Calculated properties

silanol-terminated alpha-quartz SiO2 (0001) surface, 9.7 OH nm⁻², all geminal, etch step (*O)2Si(OH)2 + HF(g) + MeOH(g) → (*O)2SiF(OH) + CH3OH(g) + H2O(g) (HF replacing OH, with MeOH as the proton's relay), 1.44 nm² cell by transition-state theory on rev-vdW-DF2//r²SCAN+rVV10 (remark: r2SCAN+rVV10 missed its lab check on barriers; the products lie above the transition state) → log10 of the rate constant of crossing the barrier in s⁻¹ (from the adsorbed state, 25 °C) -0.3, log10 of the rate constant of crossing the barrier in s⁻¹ (from the adsorbed state, 250 °C) 5.1, log10 of the rate constant of crossing the barrier in s⁻¹ (from the adsorbed state, 600 °C) 8.0
otherwise clean Ge(001) surface in its 2×1 reconstruction under +1.5% in-plane strain, reaction SiH2Cl* → SiH2* + Cl* (decomposition of an adsorbed fragment; the group's Cl moves to a surface Ge atom that is three or more bonds from its site, and its Si atom bonds to a surface Ge atom that is two bonds from its site) at the two atoms of one dimer (Ge-SiH2Cl and Ge-Cl), 2.64 nm² cell by transition-state theory on rev-vdW-DF2//r²SCAN+rVV10 (remark: r2SCAN+rVV10 missed its lab check on barriers; a state with two lone dangling bonds may have a lower, spin-polarized form; may be too high, as neighbouring dimers tilt alike at a saddle) → log10 of the rate constant of crossing the barrier in s⁻¹ (300 °C) 3.8, log10 of the rate constant of crossing the barrier in s⁻¹ (400 °C) 5.0, log10 of the rate constant of crossing the barrier in s⁻¹ (500 °C) 5.9
clean GaN(10-10) surface, reaction AsH3(g) → AsH2* + H* (dissociative adsorption; AsH2 goes to the Ga atom and H to the N atom) at two top atoms that face each other across a trough (bare Ga and bare N), 1.32 nm² cell by transition-state theory on HSE06-D3(BJ)//r²SCAN+rVV10 (remark: r2SCAN+rVV10 missed its lab check on barriers) → log10 of the rate constant of crossing the barrier in s⁻¹ (from the adsorbed state, 700 °C) 11.9, log10 of the rate constant of crossing the barrier in s⁻¹ (from the adsorbed state, 900 °C) 12.1, log10 of the rate constant of crossing the barrier in s⁻¹ (from the adsorbed state, 1100 °C) 12.3
Si(100)-(2×1):H (one H per dimer atom), reaction Si-H* + W(NtBu)2(NMe2)2 → Si-NMe2* + WH(NtBu)2(NMe2) (ligand's swap with surface hydrogen), 1.18 nm² cell by transition-state theory on rev-vdW-DF2//r²SCAN+rVV10 (remark: not checked against measurements) → log10 of the rate constant of crossing the barrier in s⁻¹ (from the adsorbed state, 100 °C) -0.2, log10 of the rate constant of crossing the barrier in s⁻¹ (from the adsorbed state, 200 °C) 2.4, log10 of the rate constant of crossing the barrier in s⁻¹ (from the adsorbed state, 300 °C) 4.1, log10 of the rate constant of crossing the barrier in s⁻¹ (from the adsorbed state, 400 °C) 5.2
β-Si3N4(10-10) with surface group densities of 4.5 nm⁻² for NH2 and 4.5 nm⁻² for NH, etch step (*N)3Si(NH2) + HF(g) + NH3(g) → (*N)3SiF + NH3(g) + NH3(g) (HF replacing NH2, with NH3 as the proton's relay), 1.32 nm² cell by transition-state theory on RPBE//r²SCAN+rVV10 (remark: r2SCAN+rVV10 missed its lab check on barriers; this method's largest rise lies between other states) → log10 of the rate constant of crossing the barrier in s⁻¹ (from the adsorbed state, 25 °C) 1.0, log10 of the rate constant of crossing the barrier in s⁻¹ (from the adsorbed state, 250 °C) 6.7, log10 of the rate constant of crossing the barrier in s⁻¹ (from the adsorbed state, 600 °C) 9.8
hydroxylated monoclinic HfO2(-111) with 2.3 terminal and 2.3 bridging OH/nm², reaction O-H* + O-AlMe(OiPr)* → (O)2Al(OiPr)* + CH4 (later ligand exchange; following O-H* + AlMe2(OiPr) → O-AlMe(OiPr)* + CH4; the grafted Al is bonded to one O and one OH of the surface), 1.31 nm² cell by transition-state theory on RPBE//r²SCAN+rVV10 (remark: r2SCAN+rVV10 missed its lab check on barriers) → log10 of the rate constant of crossing the barrier in s⁻¹ (100 °C) -9.2, log10 of the rate constant of crossing the barrier in s⁻¹ (200 °C) -4.5, log10 of the rate constant of crossing the barrier in s⁻¹ (300 °C) -1.5, log10 of the rate constant of crossing the barrier in s⁻¹ (400 °C) 0.7
hydroxylated α-Al2O3(0001), with 15.3 bridging OH per nm², reaction O-H* + LaCp3 → O-La(C5H5)2* + CpH (first ligand exchange), 1.37 nm² cell by transition-state theory on r²SCAN+rVV10 (remark: this method missed its lab check on barriers) → log10 of the rate constant of crossing the barrier in s⁻¹ (from the adsorbed state, 100 °C) -4.1, log10 of the rate constant of crossing the barrier in s⁻¹ (from the adsorbed state, 200 °C) -0.4, log10 of the rate constant of crossing the barrier in s⁻¹ (from the adsorbed state, 300 °C) 1.9, log10 of the rate constant of crossing the barrier in s⁻¹ (from the adsorbed state, 400 °C) 3.6